1. reaction Ru(CH3)Cp(CO)2* → Ru(CH3)(CO)2* + (Cp)* on Ru(0001): optB88-vdW//rev-vdW-DF2 (remark: the same calculation in rev-vdW-DF2 missed its lab check; it probably has a faster way to split; DFT didn't follow the whole path) activation energy from the adsorbed reactant 0.68 eV, transition-state energy referenced to the vapor-phase reactant -1.97 eV
2. CH$_3$C(O)O(ads) → CH$_3$CO(ads) + O(ads) on the Ir(111) surface: optB88-vdW//rev-vdW-DF2 (remark: the same calculation in rev-vdW-DF2 missed its lab check) activation energy from the adsorbed reactant 1.41 eV
3. Cl atom transfer from adsorbed SiCl$_3$CH$_3$ to the Si-terminated TaSi$_2$(10$\bar{1}$2) surface, leaving SiCl$_2$CH$_3$*: rev-vdW-DF2 (remark: this method missed its lab check) activation energy from the adsorbed reactant 0.57 eV, transition-state energy referenced to the vapor-phase reactant 0.13 eV
4. surface reaction Rh(CH$_2$CHCH$_2$)$_2$(a) → Rh(CH$_2$CHCH$_2$)(a) + CH$_2$CHCH$_2$(a) on Si-terminated MnP-structured RhSi(011) (axes b < a < c): r2SCAN+rVV10//rev-vdW-DF2 (remark: the same calculation in rev-vdW-DF2 missed its lab check) activation energy from the adsorbed reactant 0.57 eV
5. MoH$_2$(ads) → MoH(ads) + H(ads) on the Mo(321) surface: r2SCAN+rVV10//rev-vdW-DF2 (remark: the same calculation in rev-vdW-DF2 missed its lab check) activation energy from the adsorbed reactant 0.21 eV
6. F atom transfer from adsorbed AlH(CH$_3$)$_2$F to the Al-terminated Al$_3$Ta(110) surface, leaving AlH(CH$_3$)$_2$*: RPBE//rev-vdW-DF2 activation energy from the adsorbed reactant 0.80 eV
7. surface reaction Pt(CH$_2$CHCH$_2$)$_2$* → Pt(CH$_2$CHCH$_2$)(CH$_2$CHCH)* + H* on the Si-terminated PtSi(011) surface (axes b < a < c): RPBE//rev-vdW-DF2 (remark: the barrier may be too low, as DFT didn't follow the whole path) activation energy from the adsorbed reactant 0.95 eV, transition-state energy referenced to the vapor-phase reactant -1.46 eV
8. F atom transfer from adsorbed Al(C$_2$H$_5$)$_3$F to the Al-terminated RuAl(100) surface, leaving Al(C$_2$H$_5$)$_3$*: r2SCAN+rVV10//rev-vdW-DF2 (remark: the same calculation in rev-vdW-DF2 missed its lab check; only an estimate, as no saddle converged) activation energy from the adsorbed reactant 0.42 eV
9. reaction OH* → H* + O* on Mo/Si-terminated tetragonal MoSi2(110): rev-vdW-DF2 (remark: this method missed its lab check) activation energy from the adsorbed reactant 0.74 eV
10. reaction W(CH3NCH2)(N(CH3)2)* → W(N(CH3)2)* + CH3NCH2* on Si-terminated tetragonal WSi2(112): rev-vdW-DF2 (remark: this method missed its lab check; a much lower path may exist; an earlier saddle may be higher) activation energy from the adsorbed reactant 1.18 eV
11. splitting of surface-bound CH$_3$O into surface-bound CH$_3$ and one oxygen adatom on the (001) face of beta-Mo$_2$N terminated by molybdenum and nitrogen: optB88-vdW//rev-vdW-DF2 (remark: the same calculation in rev-vdW-DF2 missed its lab check) activation energy from the adsorbed reactant 1.33 eV
12. the reaction CH3CCH2* → CH3CCH* + H* on Si-terminated C54-TiSi2(111): optB88-vdW//rev-vdW-DF2 (remark: the same calculation in rev-vdW-DF2 missed its lab check) activation energy from the adsorbed reactant 0.65 eV